bromine-doped SnO2 (space group P42/mnm) with 3.12% of the oxygen substituted (1.7×10²¹ dopant atoms/cm³) (periodic array of neutral dopants, at the undoped r2SCAN lattice, site symmetry m, no spin-orbit coupling) was studied in r²SCAN (remark: not checked against measurements; another form is close in energy, and other methods may prefer it), where its dopant scattering potential for electrons (rms matrix element times cell volume, between states 0.82 Å⁻¹ apart and 1.90 eV from the band edge) equals 32 eV Å³. Within TASK on r2SCAN geometries, Bi-doped InP (F-43m, 6.1×10²⁰ cm⁻³, 3.12% of P sites substituted) (periodic doping, neutral charge state, lattice vectors held at pristine r2SCAN+rVV10 values, SOC off) (remark: not checked against measurements) is found to have a dopant scattering potential for electrons (rms matrix element times cell volume, between states 0.93 Å⁻¹ apart and 0.90 eV from the band edge) of 63 eV Å³. Bi-doped 3C-SiC (F-43m, 4.5×10²⁰ cm⁻³, 0.926% of C sites substituted) (periodic neutral impurities, r2SCAN lattice of the undoped host, spin-orbit coupling neglected) was studied in TASK on r2SCAN geometries (remark: not checked against measurements), where its dopant scattering potential for electrons (rms matrix element times cell volume, between states 1.44 Å⁻¹ apart and 0.00 eV from the band edge) equals 220 eV Å³. Within LAK on r2SCAN geometries, SiGe (F-43m) at 6.25% Pb occupancy of the Ge site (1.5×10²¹ Pb atoms per cm³) (ordered alloy, periodically repeated neutral dopants, lattice constants fixed at the undoped r2SCAN values, no SOC) (remark: not checked against measurements) is found to have a dopant scattering potential for electrons (rms matrix element times cell volume, between states 1.13 Å⁻¹ apart and 0.07 eV from the band edge) of 54 eV Å³. crystalline InGaZnO4 (R3m) at a substitutional Al doping level of 1.4×10²¹/cm³ (Zn-site fraction 11.1%) (Ga and Zn on separate crystal planes, periodically arranged neutral dopants, cell fixed to the undoped r2SCAN one, spin-orbit interaction omitted) was studied in TASK on r2SCAN geometries (remark: not checked against measurements), where its dopant scattering potential for electrons (rms matrix element times cell volume, between states 0.73 Å⁻¹ apart and 1.51 eV from the band edge) equals 8 eV Å³. Within r²SCAN, crystalline silicon (Fd-3m) with 2.3×10²⁰ cm⁻³ of antimony impurities occupying 0.463% of the lattice sites (periodic neutral impurities, r2SCAN lattice of the undoped host, spin-orbit coupling neglected) (remark: not checked against measurements) is found to have a dopant scattering potential for electrons (rms matrix element times cell volume, between states 0.39 Å⁻¹ apart and 0.00 eV from the band edge) of 16 eV Å³. β-Ga2O3 (C2/m) with Y on 4.17% of the Ga sites (1.6×10²¹ cm⁻³) (periodic array of neutral dopants, site beside 6 O, at the undoped r2SCAN lattice, site symmetry m, no spin-orbit coupling) was studied in TASK on r2SCAN geometries (remark: not checked against measurements), where its dopant scattering potential for electrons (rms matrix element times cell volume, between states 0.67 Å⁻¹ apart and 1.21 eV from the band edge) equals 49 eV Å³. Within TASK on r2SCAN geometries, Si (Fd-3m) with Sb on 0.781% of the Si sites (3.9×10²⁰ cm⁻³) (periodic array of neutral dopants, at the undoped r2SCAN lattice, no spin-orbit coupling) (remark: not checked against measurements) is found to have a dopant scattering potential for electrons (rms matrix element times cell volume, between states 0.58 Å⁻¹ apart and 0.04 eV from the band edge) of 16 eV Å³. crystalline germanium (Fd-3m) with 6.8×10²⁰ cm⁻³ of lead impurities occupying 1.56% of the lattice sites (periodic arrangement of neutral dopant atoms, undoped bulk r2SCAN cell dimensions, without spin-orbit coupling, E_CBM evaluated at L) was studied in LAK on r2SCAN geometries (remark: not checked against measurements), where its dopant scattering potential for electrons (rms matrix element times cell volume, between states 0.96 Å⁻¹ apart and 0.02 eV from the band edge) equals 35 eV Å³. N-doped 3C-SiC (F-43m) with 3.12% of the Si sites substituted (1.5×10²¹ cm⁻³) (periodic doping, neutral charge state, lattice vectors held at pristine r2SCAN values, 3m symmetry at the dopant, SOC off) was studied in r²SCAN (remark: not checked against measurements), where its dopant scattering potential for electrons (rms matrix element times cell volume, between states 1.44 Å⁻¹ apart and 0.00 eV from the band edge) equals 24 eV Å³. Within r²SCAN, SiGe (F-43m) with Sb on 0.926% of the Ge sites (2.2×10²⁰ cm⁻³) (ordered alloy, periodic array of neutral dopants, at the undoped r2SCAN lattice, no spin-orbit coupling) (remark: not checked against measurements) is found to have a dopant scattering potential for electrons (rms matrix element times cell volume, between states 0.38 Å⁻¹ apart and 0.00 eV from the band edge) of 27 eV Å³. monoclinic β-Ga2O3 (C2/m) with 2.5% of the Ga atoms replaced by Ta (9.5×10²⁰ cm⁻³) (charge-neutral periodic doping, site bonded to 6 oxygen atoms, cell fixed to the undoped r2SCAN lattice, no spin-orbit interaction) was studied in LAK on r2SCAN geometries (remark: not checked against measurements), where its dopant scattering potential for electrons (rms matrix element times cell volume, between states 0.67 Å⁻¹ apart and 1.19 eV from the band edge) equals 15 eV Å³. Within TASK on r2SCAN geometries, sulfur-doped SnO2 (space group P42/mnm) with 3.12% of the oxygen substituted (1.7×10²¹ dopant atoms/cm³) (periodic array of neutral dopants, at the undoped r2SCAN lattice, site symmetry m, no spin-orbit coupling) (remark: not checked against measurements; another form is close in energy, and other methods may prefer it) is found to have a dopant scattering potential for electrons (rms matrix element times cell volume, between states 0.82 Å⁻¹ apart and 1.90 eV from the band edge) of 3 eV Å³. hexagonal ZnO (P63mc) with Nb substituting for 6.25% of the Zn atoms (2.6×10²¹ cm⁻³) (periodic neutral impurities, r2SCAN lattice of the undoped host, spin-orbit coupling neglected) was studied in TASK on r2SCAN geometries (remark: not checked against measurements), where its dopant scattering potential for electrons (rms matrix element times cell volume, between states 0.60 Å⁻¹ apart and 1.05 eV from the band edge) equals 17 eV Å³. Within r²SCAN, hexagonal ZnO (P63mc) with Ti substituting for 6.25% of the Zn atoms (2.6×10²¹ cm⁻³) (periodic neutral impurities, r2SCAN lattice of the undoped host, spin-orbit coupling neglected) (remark: not checked against measurements) is found to have a dopant scattering potential for electrons (rms matrix element times cell volume, between states 0.60 Å⁻¹ apart and 1.05 eV from the band edge) of 21 eV Å³. Within HSE06 on r2SCAN geometries, Sn-doped Si3Ge (P-4m2, 3.12% of Ge sites substituted, 3.8×10²⁰ cm⁻³) (ordered alloy, periodically repeated neutral dopants, lattice constants fixed at the undoped r2SCAN values, no SOC) (remark: not checked against measurements) is found to have a dopant scattering potential for electrons (rms matrix element times cell volume, between states 0.57 Å⁻¹ apart and 0.21 eV from the band edge) of 3 eV Å³. beta-Ga2O3 (C2/m) containing 3.2×10²¹ silicon atoms per cubic centimeter in place of 8.33% of its gallium atoms (charge-neutral periodic doping, site bonded to 4 oxygen atoms, cell fixed to the undoped r2SCAN lattice, no spin-orbit interaction) was studied in HSE06 on r2SCAN geometries (remark: not checked against measurements), where its dopant scattering potential for electrons (rms matrix element times cell volume, between states 0.87 Å⁻¹ apart and 1.74 eV from the band edge) equals 3 eV Å³. Within r²SCAN, InGaZnO4 (space group R3m) with 6.25% Lu substitution on the Zn sublattice (7.7×10²⁰ cm⁻³) (Ga and Zn on separate crystal planes, periodically arranged neutral dopants, cell fixed to the undoped r2SCAN one, spin-orbit interaction omitted) (remark: not checked against measurements) is found to have a dopant scattering potential for electrons (rms matrix element times cell volume, between states 0.60 Å⁻¹ apart and 1.09 eV from the band edge) of 8 eV Å³. beta-Ga2O3 (C2/m) containing 3.2×10²¹ sulfur atoms per cubic centimeter in place of 5.56% of its oxygen atoms (periodic array of neutral dopants, site beside 3 Ga (1 of them tetrahedral), at the undoped r2SCAN lattice, no spin-orbit coupling) was studied in HSE06 on r2SCAN geometries (remark: not checked against measurements), where its dopant scattering potential for electrons (rms matrix element times cell volume, between states 0.87 Å⁻¹ apart and 1.74 eV from the band edge) equals 12 eV Å³. Within r²SCAN, ZnO (P63mc) with F on 2.08% of the O sites (8.8×10²⁰ cm⁻³) (periodic array of neutral dopants, at the undoped r2SCAN lattice, no spin-orbit coupling) (remark: not checked against measurements) is found to have a dopant scattering potential for electrons (rms matrix element times cell volume, between states 0.60 Å⁻¹ apart and 1.05 eV from the band edge) of 28 eV Å³. Within LAK on r2SCAN geometries, hexagonal ZnO (P63mc) with Hf substituting for 2.78% of the Zn atoms (1.2×10²¹ cm⁻³) (periodic neutral impurities, r2SCAN lattice of the undoped host, spin-orbit coupling neglected) (remark: not checked against measurements) is found to have a dopant scattering potential for electrons (rms matrix element times cell volume, between states 0.60 Å⁻¹ apart and 1.05 eV from the band edge) of 24 eV Å³. Within HSE06 on r2SCAN geometries, 4H-SiC (P63mc) doped with germanium to 1.0×10²¹ cm⁻³ (2.08% of the silicon sites) (periodic supercell, dopant charge state q = 0, h site next to 4 C, undoped r2SCAN cell parameters, site point group 3m, SOC not included) (remark: not checked against measurements; another form is close in energy, and other methods may prefer it) is found to have a dopant scattering potential for electrons (rms matrix element times cell volume, between states 1.18 Å⁻¹ apart and 0.00 eV from the band edge) of 10 eV Å³. GaAs (F-43m) at 6.25% Bi occupancy of the As site (1.4×10²¹ Bi atoms per cm³) (periodic neutral impurities, r2SCAN lattice of the undoped host, spin-orbit coupling neglected) was studied in HSE06 on r2SCAN geometries (remark: not checked against measurements), where its dopant scattering potential for electrons (rms matrix element times cell volume, between states 1.11 Å⁻¹ apart and 0.41 eV from the band edge) equals 26 eV Å³. Within r²SCAN, crystalline InGaZnO4 (R3m) at a substitutional Al doping level of 3.1×10²¹/cm³ (Ga-site fraction 25%) (Ga and Zn on separate crystal planes, periodically arranged neutral dopants, cell fixed to the undoped r2SCAN one, spin-orbit interaction omitted) (remark: not checked against measurements) is found to have a dopant scattering potential for electrons (rms matrix element times cell volume, between states 1.12 Å⁻¹ apart and 2.69 eV from the band edge) of 23 eV Å³. Within HSE06 on r2SCAN geometries, crystalline InGaZnO4 (R3m) at a substitutional Y doping level of 3.1×10²¹/cm³ (Zn-site fraction 25%) (Ga and Zn on separate crystal planes, periodically arranged neutral dopants, cell fixed to the undoped r2SCAN one, spin-orbit interaction omitted) (remark: not checked against measurements) is found to have a dopant scattering potential for electrons (rms matrix element times cell volume, between states 1.12 Å⁻¹ apart and 2.69 eV from the band edge) of 33 eV Å³. Within r²SCAN, GaN (P63mc) with S on 2.78% of the N sites (1.2×10²¹ cm⁻³) (periodic array of neutral dopants, at the undoped r2SCAN lattice, no spin-orbit coupling) (remark: not checked against measurements) is found to have a dopant scattering potential for electrons (rms matrix element times cell volume, between states 0.61 Å⁻¹ apart and 1.21 eV from the band edge) of 36 eV Å³. Te-doped 3C-SiC (F-43m) with 6.25% of the C sites substituted (3.0×10²¹ cm⁻³) (periodic neutral impurities, r2SCAN lattice of the undoped host, spin-orbit coupling neglected) was studied in LAK on r2SCAN geometries (remark: not checked against measurements), where its dopant scattering potential for electrons (rms matrix element times cell volume, between states 1.44 Å⁻¹ apart and 0.00 eV from the band edge) equals 210 eV Å³. Si3Ge in the P-4m2 structure with 12.5% Bi occupancy of the Ge sublattice (1.5×10²¹ cm⁻³) (ordered alloy, periodically repeated neutral dopants, lattice constants fixed at the undoped r2SCAN values, no SOC) was studied in TASK on r2SCAN geometries (remark: not checked against measurements), where its dopant scattering potential for electrons (rms matrix element times cell volume, between states 1.14 Å⁻¹ apart and 0.20 eV from the band edge) equals 140 eV Å³. Within LAK on r2SCAN geometries, beta-Ga2O3 (C2/m) containing 1.6×10²¹ hydrogen atoms per cubic centimeter in place of 2.78% of its oxygen atoms (neutral dopant in a periodic supercell, site coordinated by 3 Ga (1 tetrahedral), undoped r2SCAN lattice parameters, Cs site symmetry, without SOC) (remark: not checked against measurements; another form is close in energy, and other methods may prefer it) is found to have a dopant scattering potential for electrons (rms matrix element times cell volume, between states 0.67 Å⁻¹ apart and 1.21 eV from the band edge) of 160 eV Å³. Ge-doped 3C-SiC (F-43m) with 3.7% of the Si sites substituted (1.8×10²¹ cm⁻³) (periodic neutral impurities, r2SCAN lattice of the undoped host, spin-orbit coupling neglected) was studied in r²SCAN (remark: not checked against measurements), where its dopant scattering potential for electrons (rms matrix element times cell volume, between states 0.96 Å⁻¹ apart and 0.89 eV from the band edge) equals 5 eV Å³. hexagonal ZnO (P63mc) with Cd substituting for 6.25% of the Zn atoms (2.6×10²¹ cm⁻³) (periodic neutral impurities, r2SCAN lattice of the undoped host, spin-orbit coupling neglected) was studied in LAK on r2SCAN geometries (remark: not checked against measurements), where its dopant scattering potential for electrons (rms matrix element times cell volume, between states 0.60 Å⁻¹ apart and 1.05 eV from the band edge) equals 45 eV Å³. crystalline InGaZnO4 (R3m) at a substitutional Nb doping level of 1.4×10²¹/cm³ (Zn-site fraction 11.1%) (Ga and Zn on separate crystal planes, periodically arranged neutral dopants, cell fixed to the undoped r2SCAN one, spin-orbit interaction omitted) was studied in HSE06 on r2SCAN geometries (remark: not checked against measurements; its carriers are neither clearly free nor bound), where its dopant scattering potential for electrons (rms matrix element times cell volume, between states 0.73 Å⁻¹ apart and 1.51 eV from the band edge) equals 10 eV Å³.